Computed values

Compound & Symmetry & Case & Theory & Remark & Result & observed \\
\hline
TlCdBrF$_2$ & P4mm & - & DFT-HSE06 & - & calculated E$_g$ 3.8 eV & - \\
AgCaBr$_3$ & R-3c & temperature: 300 & PET-OMAD, anharmonic (SCPH) (on a structure that the potential relaxed and DFT didn't) & - & static frequency of the softest supercell mode at 300 K from SCPH with an MLIP -12 cm-1; lowest static phonon frequency among unit-cell-doubling modes at 300 K from SCPH using a machine-learning interatomic potential -11 cm-1; lattice anharmonicity σ from SCPH calculations at 300 K with a machine-learned force field 0.54 & - \\
vacancy-ordered double perovskite Rb$_2$PdBr$_6$ & - & - & DFT-HSE06 & - & calculated E$_g$ 1.2 eV & - \\
WC-type ZrTe & - & - & r2SCAN+D4 & - & D$_{calc}$ 7.55 g/cc; ΔE vs. competing phases -46 meV atom⁻¹; Fermi-level density of states 0.12 per eV per atom & - \\
Pb$_2$Si$_3$O$_8$ & I-43m & - & DFT-r2SCAN & - & total magnetic moment per atom 0.0 μB per atom & - \\
(011) NaPd$_3$Si$_2$ surface & Imma & - & DFT-PBEsol & - & surface energy γ 1.2 J/m^2 & - \\
ScMg$_7$ & Im-3m & - & DFT-r2SCAN & - & D$_{calc}$ 1.97 g/cc; ΔE vs. competing phases 16 meV atom⁻¹; energy of cohesion 2.00 eV atom⁻¹; Fermi-level density of states 0.48 per eV per atom & - \\
Li$_4$Pt$_3$AuH$_4$ & P4/mmm & - & vdW-DF-cx & - & E$_f$ -0.4 eV atom⁻¹ & - \\
RbZr$_2$F$_9$ & Pnma & - & DFT-r2SCAN & - & static dielectric constant 14 & - \\
alpha-LiAlO$_2$ & R-3m & - & DFT-r2SCAN & - & calculated Kane energy at the minimum direct band gap 9.58 eV & - \\
CsGeAs$_3$O$_6$ & R3 & - & DFT-r2SCAN & - & D$_{calc}$ 3.47 g/cc; ΔE vs. competing phases 87 meV atom⁻¹; energy of cohesion 4.14 eV atom⁻¹ & - \\
PbSiP & P-3m1 & - & optB86b-vdW & - & total magnetic moment per atom 0.0 μB per atom & - \\
PtHf$_2$N$_2$Br$_4$ & C2/m & - & r2SCAN+D4 & without LO-TO splitting & highest Γ-point phonon frequency 689 cm-1 & - \\
TlPbTe$_2$F$_2$ & P4mm & - & r2SCAN+rVV10 & - & total magnetic moment per atom 0.0 μB per atom & - \\
orthorhombic PbCl$_2$ & - & - & r2SCAN+rVV10 & - & D$_{calc}$ 5.97 g/cc; ΔE vs. competing phases -754 meV atom⁻¹; energy of cohesion 3.37 eV atom⁻¹ & density = 5.85 g/cm³ (293 K), cohesive energy = 191.2 kcal/mol, or 2.764 eV per atom \\
CuZnGa & F-43m & - & DFT-r2SCAN & - & E$_f$ 0.0 eV atom⁻¹ & - \\